DFT results

## Al12Ge (space group R-3, No. 148), slab: large
r²SCAN results
Ead of F using r²SCAN: -1.51 eV

## LiMgAlSi3As6 (space group Cc, No. 9)
r²SCAN results
calculated density: 3.68 g cm⁻³
E_coh: 3.55 eV/atom

## RbBa7Sc4Nb4O24 (space group P-4m2)
r²SCAN results
remark: the magnetic order is undecided
largest atomic magnetic moment: 0.06 Bohr magnetons
magnetization: 0.02 T
absolute spin polarisation at the Fermi level: 56 %

## double perovskite Sr2ScTaO6 (space group P21/c, No. 14)
r²SCAN results
bulk modulus B0: 165 GPa

## ordered Cu2Te2.5Se0.5 (space group Pmmn, No. 59), (100) face
r²SCAN results
workfunction: 5.05 eV

## SnGeF6 (space group P1)
r²SCAN+rVV10 results
atomic volume: 12.8 Å^3/atom

## ZrBi (space group P63/mmc, No. 194)
r²SCAN+rVV10 results
ΔHf: -0.45 eV/atom

## wurtzite-derived cadmium germanium nitride, (100) face
HSE06, as a correction to r²SCAN+rVV10 results
HSE06 ionization potential: 6.40 eV
HSE06 electron affinity: 4.09 eV

## Ca2YAu2O4Cl (space group P-3m1)
r²SCAN results
calculated density: 6.16 g cm⁻³
E_coh: 5.16 eV/atom

## Ti2FeH2 (space group I4/mmm)
r²SCAN results
calculated density: 5.19 g cm⁻³
energy relative to the most stable decomposition products: 43 meV atom⁻¹
density of states at the Fermi level: 0.28 per eV per atom

## CsRbNaPO4 (space group P213)
r²SCAN results
magnetic moment: 0.00 μB per atom

## Sc5Pd9ZnSn4 (space group I-4, No. 82)
r²SCAN results
ΔHf: -0.87 eV/atom

## KTlTe2 (space group I4/mcm, No. 140)
r²SCAN+rVV10 results
atomic volume: 34.3 Å^3/atom

## Ga(OH)2Cl (space group P1, No. 1)
HSE results
calculated smallest direct band-gap energy Eg,dir: 4.82 eV
calculated electronic band gap Eg with SOC included: 4.78 eV

## double perovskite Ca2MgTeO6
r²SCAN results
orientationally averaged coefficient of linear thermal expansion αL at room temperature from fully quasiharmonic r²SCAN calculations: 9.8 ppm/K
proportion of the positive part of the thermal expansion coefficient α at room temperature cancelled by phonons with Grüneisen parameter γ < 0, from the r2SCAN functional: 0.00 %

## spinel CuIn5S8
r²SCAN results
ΔHf: -0.74 eV/atom

## Cu2CdSnTe3Se (space group Cm, No. 8)
HSE results
calculated smallest direct band-gap energy Eg,dir: 0.65 eV

## Cu3VO4 (space group I-42m)
r²SCAN+U+rVV10 results
magnetic moment: 0.00 μB per atom

## Be2HfZrTe2 (space group Amm2)
r²SCAN+rVV10 results
ΔHf: -0.71 eV/atom

## CaMg2N2 (calcium magnesium nitride) (space group P-3m1, No. 164)
HSE results
ΔHf: -0.82 eV/atom

## CoNi2Bi2S2 (space group I212121, No. 24)
r²SCAN+rVV10 results
ΔHf: -0.26 eV/atom

## GaTe (gallium(II) telluride) (space group P-3m1, No. 164)
r²SCAN+rVV10 results
calculated energy gap: 0.63 eV
lab value: GaTe (layered, C2/m): band gap 1.66 eV (300 K)

## RbBa2O(PO4) (space group I4/mcm, No. 140)
r²SCAN results
calculated density: 5.08 g cm⁻³
energy relative to the most stable decomposition products: 51 meV atom⁻¹
E_coh: 5.30 eV/atom

## Rb9Ca5GaBr10F10 (space group I4, No. 79)
r²SCAN+rVV10 results
magnetic moment: 0.00 μB per atom

## AlTi6O3 (space group P63/mmc, No. 194), (0001) face
GGA-PBEsol results
workfunction: 4.52 eV

## Ba3SbTe (space group P3m1, No. 156), non-spin-polarized
r²SCAN+rVV10 results
ΔHf: -1.35 eV/atom

## Cu4TiS4 (space group I-42m, No. 121)
HSE results
calculated energy gap: 2.47 eV

## BSe (boron monoselenide) (space group R3m, No. 160)
the study of doping limits (r²SCAN+rVV10, against HSE06's band edges) results
n-type doping limit below the conduction band minimum: -0.25 eV
larger of the n-type and p-type doping limits: -0.25 eV

## Ba4GeP4 (space group P-43n, No. 218), (100) face
r²SCAN+rVV10 results
remark: may be polar
surface energy γ: 0.59 J/m²

## PdHfTi2S6 (space group P312), (0001) surface, slab: large
r²SCAN results
Ead of F using r²SCAN: 0.81 eV

## ordered Bi2Te2.5S0.5 (space group Cm, No. 8)
r²SCAN+rVV10 results
atomic volume: 33.6 Å^3/atom

## Sr3MgTa2O9 (space group P21/c)
r²SCAN results
atomic volume: 12.8 Å^3/atom